Within HSE, Au in an interstitial position in orthorhombic zirconium dioxide in Pca2_1, No. 29 (chemical potentials referenced to the elemental phases) (remark: a lower state may be missing; the guest may have taken a host atom's site; not checked against measurements) is found to have a formation energy with Fermi level at valence band top (charge -1) of 10.88 eV.

Mo substituting for Al in monoclinic ordered In0.125Al0.875N in Cm, No. 8 (ordered alloy, 4b site with 4 N nearest neighbors at an average distance of 1.90 Å, chemical potentials set to those of the pure elements) was studied in HSE (remark: a hybrid suits this metal reservoir poorly; not checked against measurements), where its formation energy with Fermi level at valence band top (charge -1) equals 9.19 eV.